Simulation summary

We ran r2SCAN+rVV10 on NaOH·4H2O [P212121] and found that its shear modulus μ is 7.3 GPa, its Young's modulus is 19.3 GPa, its Poisson's ratio σ is 0.31, its ρ<sub>calc</sub> is 1.55 g/cm^3, its K is 16.6 GPa and its A^U is 2.8.

When La<sub>2</sub>MgNi<sub>3</sub>Sn<sub>4</sub> [#115] is calculated with r2SCAN meta-GGA, the nearest-neighbour Ni–Sn distance is 2.53 Å, the nearest-neighbour Mg–Sn distance is 2.74 Å and the nearest-neighbour La–Sn distance is 3.38 Å.

When AgAl<sub>6</sub>Zn<sub>2</sub> [#15] is calculated with r2SCAN meta-GGA, the L* value is 95, the a* value is 0.00, the CIELAB b* is 0.00 and the colour coordinate C* (CIELAB) is 0.00.

When VFe11Si4 [R-3m] is calculated with r2SCAN meta-GGA, the bulk modulus B is 170 GPa.